Simulation summary

A (100) film of Ba3Sr2Pt (about 9 Å thick (on the ordered crystal's own axes)) was studied in HSE06, where its work function equals 2.45 eV. The (100) surface plane of CoNiInSb [P21, #4] (film 4.9 angstroms in thickness) was studied in WC, where its work function equals 4.31 eV. TiTaCoRuAl4 [Pmm2, #25] was studied in PBEsol+DMFT, where its largest long-lived d-shell local moment in the paramagnetic state equals 0.156 μB, its instantaneous d-shell moment (maximum over sites) equals 1.618 μB and its quasi-particle mass in units of the bare band mass equals 1.140. The (010) surface plane of Ba3Pd2Cu2 [C2/m, #12] (film 8.7 angstroms in thickness) was studied in PET-OMat-S (machine-learned potential), where its γ_surf equals 0.52 J/m2. Zr substituting for Ta (site 2 of 2) in Ta4VMoC4 [P-1] (1 in 12) was studied in N12, where its N(E) within ~0.4 eV of E_F equals 0.571 states/eV per atom. Within PBEsol, Ti4InBiN2 [P-6m2] is found to have a computed band gap of 0.00 eV. A neutral titanium-on-indium antisite defect in Ti3In [Pm-3m, #221] (32 atoms per supercell) was studied in LDA, where its N(E) within ~0.4 eV of E_F equals 1.381 states/eV per atom. Within r²SCAN+SOC, germanium at the gallium position (4-fold site) in Sr2Pt4Ga3Si [C222, #21] (1 in every 9 substituted) is found to have a N(E) within ~0.4 eV of E_F of 0.410 states/eV per atom. Within r2SCAN, a neutral aluminum-site vacancy in LaInAl [Pnma, #62] (24 atoms per supercell) is found to have an average nearest-neighbor outward relaxation at the defect site of 0.071 Å and a maximum host-atom displacement Δr_max of 0.397 Å. Within r²SCAN+D3(BJ), cadmium at the aluminum position (site 2 of 2) in Al2B4N5As [R3, #146] (1 in every 8 substituted) is found to have a total spin moment per cell of 1 μB and a largest atomic spin magnetic moment of 0.119 μB. HgZn3S3Te [Cm] was studied in r2SCAN, where its cell length a equals 15.05 Å, its b-axis length equals 3.991 Å and its unit-cell edge length c equals 6.930 Å. Within r2SCAN, the (11-20) surface plane of YHf2N3 [P-3m1, #164] (film 6.5 angstroms in thickness) is found to have a mean nearest-neighbour (NN) spacing of 2.118 Å, a slab thickness d between the centres of the outermost atoms of 5.664 Å and a shortest interatomic contact of 2.030 Å. Within PBEsol, Ag substituting for Ru (next to 6 Cu and 6 Ru) in Ru2Ni2Cu3 [R3m] (25% Ag) is found to have a N(E) within ~0.4 eV of E_F of 0.958 states/eV per atom. A neutral titanium-on-molybdenum antisite defect in Ti5MoCu2 [I4/mmm, #139] (32-atom supercell, referenced to the pure elements) was studied in PBEsol, where its formation energy E_f equals 0.59 eV. Within PBEsol, tin at the gallium position (9-fold site) in Gd4PdGa12 [Im-3m, #229] (1 in every 24 substituted) (remark: doubtful) is found to have a spin polarization near the Fermi level of -39.50 % and a total spin moment per cell of 55.21 μB. A neutral native potassium interstitial in K3BiAs6Se12 [P-3, #147] (44 atoms per supercell) was studied in r2SCAN, where its maximum host-atom displacement Δr_max equals 1.765 Å. Within vdW-DF-cx, a thin (110)-oriented layer of NiFe (slab thickness ca. 9 Å, Miller indices {100} in the underlying cubic lattice, Ru substitution at the outermost Fe positions) is found to have a N(E) within ~0.2 eV of E_F of 1.486 states/eV per atom, a spin polarization near the Fermi level of 10.97 % and a largest atomic spin magnetic moment of 2.549 μB. Within HSE06, phosphorus at the antimony position (next to 1 Al and 3 In) in InAlAsSb [Pm, #6] (1 in every 6 substituted) is found to have a substitutional energy of -0.54 eV. Within HSE06, the (10-10) surface plane of Y3Au2Ag3 [P-62m, #189] (film 19.1 angstroms in thickness) (remark: doubtful: it includes the strain energy of another functional's geometry) is found to have a γ_surf of 1.36 J/m2. NiTeS2 [R-3m] was studied in MACE-MPA-0 (machine-learned potential), where its formation energy per atom equals -0.13 eV per atom. TiWGe4 [F222] was studied in BEEF-vdW, where its computed band gap equals 0.00 eV. Within PBEsol, the (110) surface of Ni3Ga2Al [P4/mmm] (6.1 Å film) is found to have a work function of 4.79 eV. Within SevenNet-l3i5+D3(BJ) (machine-learned potential), chlorine at the bromine position (4-fold site) in CsPbBr3 [Cmcm, #63] (1 in every 18 substituted) is found to have a substitutional energy of -0.22 eV. Within r²SCAN+rVV10, iron at the ruthenium position in La5Ru3Al2 [I213, #199] (1 in every 12 substituted) (remark: doubtful: it includes the strain energy of another functional's geometry) is found to have a substitutional energy of 1.61 eV. Within r2SCAN, the (100) surface plane of ε1-Cu3Ge (film 4.2 angstroms in thickness) is found to have a N(E) within ~0.2 eV of E_F of 0.380 states/eV per atom. Within HSE06, a neutral vanadium-on-iron antisite defect in V6MoFe [Pm-3, #200] (32 atoms per supercell) is found to have a N(E) within ~0.4 eV of E_F of 0.821 states/eV per atom. A neutral cobalt-on-gallium antisite defect (8-fold site) in Co4Ga3Sn [R-3m, #166] (32-atom supercell, referenced to the pure elements) was studied in r²SCAN+rVV10 (remark: doubtful: it includes the strain energy of another functional's geometry), where its formation energy E_f equals 0.43 eV. Selenium at the chlorine position in AcSCl [F-43m, #216] (1 in every 16 substituted) was studied in r²SCAN+D3(BJ)-ATM, where its computed largest energy gap near the Fermi level equals 3.443 eV and its computed E_LUMO − E_HOMO equals 0.000 eV. Within PET-OMAD-S+D3(BJ) (machine-learned potential), the (010) surface plane of anti-PbCl2-type Rb2Te (film 8.2 angstroms in thickness) is found to have a γ_surf of 0.41 J/m2. Within MS2, the (001) surface plane of YScN2 [I41/amd, #141] (film 13.9 angstroms in thickness) is found to have an electron affinity χ of 2.98 eV. Within r2SCAN, manganese at the ruthenium position in B2 TiRu [Pm-3m, #221] (1 in every 16 substituted) (remark: doubtful) is found to have a substitutional energy of 1.25 eV. The (100) surface plane of Ba2SrFeO6 [I4/m, #87] (film 5.9 angstroms in thickness) was studied in HSE06, where its electron affinity χ equals 3.45 eV.